DFT results

- hydroxylated monoclinic HfO2(-111), with 2.3 terminal OH, 2.3 bridging OH and 2.3 H2O per nm², N atom (in C8H25N4Sn; bonded to 2 C and Sn; one of 2 alike) of reacted Sn(NMe2)4 (turned into C8H25N4Sn (with H from the slab, on Hf and O)), coverage 0.76 per nm²: r²SCAN on r²SCAN+rVV10 geometries (remark: other products may be lower) initial-state Bader charge of N (no core hole) -1.29 e, final-state Bader charge of N, including the core-hole charge -1.19 e, adsorbate's uptake of Bader electrons in response to core ionisation (overstates the charge transfer) 0.14, spread of the N 1s initial-state shifts across like atoms (highest minus lowest) 0.06 eV